GaAl3P4 [P-43m, No. 215], Ru incorporated on the Ga sublattice (RuGa), alloy with an ordered atomic arrangement | DFT (r2SCAN) | shortest Ru–P bond length, q = -2: 2.35 angstrom | Ru off-site displacement, q = -2: 0.01 angstrom